Ag2ZnSnSeTe3 in Cm was studied in MACE-MPA-0 (machine-learned potential), where its ΔE_f equals -0.3 eV atom⁻¹.

In the lab, HgS (cinnabar, P3121) shows a bulk modulus of 19.4 GPa (diamond-anvil powder XRD). Within r2SCAN, mercuric sulfide in I-4m2 is found to have a bulk modulus B of 59 GPa.